Computed values

[PBEsol+DMFT] orthorhombic RuNi4 [Immm]: largest local d moment surviving at long times in the paramagnet = 0.243 μ_B, maximum equal-time d-shell moment = 1.570 μ_B, quasi-particle mass in units of the bare band mass = 1.767
[GGA-PBEsol] orthorhombic LaFeO3 [Imma]: net magnetic moment μ = 0.6 μ_B/atom; vs experiment: LaFeO3 (orthorhombic perovskite, Pnma): saturation moment per atom = 0.0088 μB (single crystal, in a saturating field, weak ferromagnetic moment of canted antiferromagnet, bulk)
[r²SCAN] Cu6BiSbSe8 [Amm2], +3.6% biaxial strain in the (001) plane: E_strained − E_unstrained = 8.706 meV/atom, direction-averaged in-plane stress σ_ip (positive for tension) = 1.642 GPa
[r²SCAN] Cu2SiSe3 [P21/c], -0.75% biaxial strain in the (001) plane: computed smallest valence-to-conduction band gap at the same k-point = 1.258 eV
[GGA-PBEsol] orthorhombic Au2Cu3NiSn2 [Amm2]: atomic volume = 15 Å3/atom
[GGA-PBEsol] rhombohedral ordered Cd0.6Hg0.4S0.2Te0.8 [R3m]: elastic stiffness constant C44 = 12.08 GPa, ν_VRH = 0.356, polycrystalline longitudinal elastic wave velocity v_l = 3.075 km s⁻¹, v_t (polycrystal) = 1.454 km s⁻¹, Debye temperature (elastic) = 152.9 K
[r²SCAN] rhombohedral Hf2Zr2CN3 [R-3m]: atomic volume = 12 Å3/atom
[BEEF-vdW] orthorhombic BiP [Pnma], at 0.5 GPa: atomic volume = 25 Å3/atom
[GAM] tetragonal Cd2PbSiP4 [I-42m] (remark: doubtful: it includes the strain energy of another functional's geometry): ΔE_f = 0.1 eV/atom
[rev-vdW-DF2] hexagonal TiMoS2Te2 [P-6m2]: average DOS within approximately ±0.2 eV of the Fermi level = 0.798 states/eV per atom
[GGA-PBEsol] rhombohedral ZnMn2SnO6 [R3], in the ferromagnetic phase: lowest zone-center optical phonon frequency (negative if imaginary) = 113.3 cm^-1
[vdW-DF2] stannite-type Cu2CdSnTe4, uniaxial strain ∥ [110]: +3%: atomic volume = 35 Å3/atom
[r²SCAN] LiMgIr4Sn4 [Pmm2], +0.75% biaxial strain in the (001) plane: atomic volume = 19 Å3/atom
[HSE] monoclinic ordered TiS0.5Se1.5 [P2/m] (remark: doubtful: it includes the strain energy of another functional's geometry): ΔE_f = -1.2 eV/atom
[PBEsol+D3(BJ)] monoclinic Al2Ga4SbPAs4 [Cm]: hole conductivity effective mass (directional harmonic mean) = 0.138 m_0
[HSE06+D3(BJ)] trigonal Ti2TaS2Se4 [P3m1], lattice parameters set to Ti2VS2Se4 values: computed energy band gap = 0.0 eV
[r²SCAN] orthorhombic TiRh6Au2 [Immm]: ΔE_f = -0.2 eV/atom
[r²SCAN] trigonal RuMo4Ni [P3m1]: unit-cell parameter a = 2.724 Å, cell parameter along the c axis = 13.71 Å, density = 10.25 g/cm3, mean NN distance = 2.683 Å, d_min(Mo–first shell) = 2.637 Å, longest Mo–X distance (X = first-shell neighbor) = 2.939 Å
[BEEF-vdW] TaMoS2Se2, sheet, +1% uniaxial strain along a shortest lattice vector: average DOS within approximately ±0.2 eV of the Fermi level = 0.544 states/eV per atom, E_strained − E_unstrained = 1.028 meV/atom, in-plane uniaxial stress (+ tensile, − compressive) = 1.014 N/m
[GGA-PBEsol] cubic Ca3GeO5 [P-43m]: electron band mass = 0.42 m_0
[r²SCAN] cubic RePd12 [Im-3]: average DOS within approximately ±0.4 eV of the Fermi level = 1.116 states/eV per atom, arithmetic mean of the Voigt and Reuss shear moduli = 54.64 GPa, Hill-averaged Young's modulus = 148.6 GPa, elastic stiffness constant C11 = 255.9 GPa, elastic stiffness constant C12 = 137.2 GPa, elastic stiffness constant C44 = 51.70 GPa
[GGA-PBEsol] tetragonal WFeNi6 [P4/mmm], at 7.5 GPa: volumetric change = -2.860 %
[r²SCAN] tetragonal PrSCl [P4/nmm]: atomic volume = 23 Å3/atom
[TASK] trigonal RbNiO6I [P312], at 6 GPa (remark: doubtful): hole conductivity effective mass (directional harmonic mean) = 3.700 m_0